compound & case & method & remark & log10 k$_{fwd}$ (s⁻¹) at 200 °C & log10 k$_{fwd}$ (s⁻¹) at 300 °C & log10 k$_{fwd}$ (s⁻¹) at 400 °C \\
\hline
reaction SiH3N(CH3)2* → SiH2N(CH3)2* + H* on Si-terminated PtSi(011) (axes b < a < c) precovered with 3.8 N(CH3)2 per nm² & 1.58 nm² cell & harmonic transition-state theory on r2SCAN+rVV10//rev-vdW-DF2 & the same calculation in rev-vdW-DF2 missed its lab check on clean surfaces' barriers; may be too fast, as any rise to the separated fragments isn't counted & 10.2 & 10.6 & 10.9 \\